Simulation summary

Formula  Space group  Case  Theory  Remark  Result
Ta2NbN3 (tantalum niobium nitride)  Amm2  (010) slab, 8.8 Å thick  GGA-PBE  -  electronic density of states near the Fermi level (within about 0.2 eV) 0.500 states/eV per atom
WNb2CN2  P3m1  (11-20) slab, 5.9 Å thick  r²SCAN  -  electronic density of states near the Fermi level (within about 0.2 eV) 0.572 states/eV per atom
NiAs-type TiS  -  -  revPBE  -  electronic density of states near the Fermi level (within about 0.2 eV) 0.615 states/eV per atom
NiFe intermetallic  R-3m  (10-10) slab, 4.4 Å thick  GGA-PBE  -  electronic density of states near the Fermi level (within about 0.2 eV) 1.171 states/eV per atom; DOS spin polarization near E_F -69.57 %; maximum spin magnetic moment on a single atom 2.879 μ_B
TiSi  Cmmm  (010) surface, 4.1 Å film  GGA-PBEsol  -  electronic density of states near the Fermi level (within about 0.2 eV) 0.531 states/eV per atom
NbW intermetallic  Cmmm  -  GGA-PBEsol  -  electronic density of states near the Fermi level (within about 0.2 eV) 0.607 states/eV per atom; mean carrier speed at the Fermi energy 7.688 10⁵ m/s
NbWMoS6 (niobium tungsten molybdenum sulfide)  Cm  isolated sheet, 2 layers thick  rev-vdW-DF2  -  electronic density of states near the Fermi level (within about 0.2 eV) 0.388 states/eV per atom
PbSi2  P3m1  -  rev-vdW-DF2  -  electronic density of states near the Fermi level (within about 0.2 eV) 0.103 states/eV per atom
D019 SnNi3  -  (0001) slab, 10.6 Å thick  LDA (VWN)  doubtful  electronic density of states near the Fermi level (within about 0.2 eV) 0.880 states/eV per atom
HfSi2 (hafnium silicide)  -  (110)-oriented film, film thickness ~11 Å  GGA-PBEsol  -  electronic density of states near the Fermi level (within about 0.2 eV) 0.371 states/eV per atom
NiBi2 intermetallic  C2/m  -  DFT-LDA  -  electronic density of states near the Fermi level (within about 0.2 eV) 0.485 states/eV per atom
rock-salt CdO  -  (001) slab, 20.9 Å thick  DFT-LDA  -  electronic density of states near the Fermi level (within about 0.2 eV) 0.050 states/eV per atom
BaPtSi3 (barium platinum silicide)  I4mm  (100) slab, 8.8 Å thick  DFT-LDA  doubtful  electronic density of states near the Fermi level (within about 0.2 eV) 0.376 states/eV per atom
orthorhombic IrSi  -  -  GGA-PBEsol  -  electronic density of states near the Fermi level (within about 0.2 eV) 0.400 states/eV per atom
CoCuAl  -  (100) film, about 7 Å thick  r²SCAN  doubtful  electronic density of states near the Fermi level (within about 0.2 eV) 0.864 states/eV per atom
CoTe2 (cobalt telluride)  -  (010)-oriented film, film thickness ~9 Å  r²SCAN  -  electronic density of states near the Fermi level (within about 0.2 eV) 0.557 states/eV per atom
Ge2SiC  Pmn21  -  GGA-PBEsol  -  electronic density of states near the Fermi level (within about 0.2 eV) 0.241 states/eV per atom
Co2HfSi2 (cobalt hafnium silicide)  I4/mmm  -  GGA-PBE  -  electronic density of states near the Fermi level (within about 0.2 eV) 0.488 states/eV per atom
ordered Si1.5Ge0.5C  I-4m2  -  DFT-LDA  -  electronic density of states near the Fermi level (within about 0.2 eV) 0.189 states/eV per atom
TiTaRu2 intermetallic  P4/mmm  -  rev-vdW-DF2  -  electronic density of states near the Fermi level (within about 0.2 eV) 0.944 states/eV per atom; mean carrier speed at the Fermi energy 2.857 10⁵ m/s
Mn3Sn intermetallic  P6_3/mmc  (0001) slab, 8.5 Å thick  r²SCAN  -  electronic density of states near the Fermi level (within about 0.2 eV) 0.909 states/eV per atom; DOS spin polarization near E_F -39.08 %; maximum spin magnetic moment on a single atom 3.518 μ_B
Ti3MoN2  Imm2  (100) surface, 4.2 Å film  GGA-PBE  -  electronic density of states near the Fermi level (within about 0.2 eV) 0.879 states/eV per atom
NbRu2Al intermetallic  P4/mmm  (110) slab, 8.7 Å thick  DFT-LDA  -  electronic density of states near the Fermi level (within about 0.2 eV) 0.535 states/eV per atom
bcc In  -  (110) slab, 21.5 Å thick  GGA-PBE  -  electronic density of states near the Fermi level (within about 0.2 eV) 0.454 states/eV per atom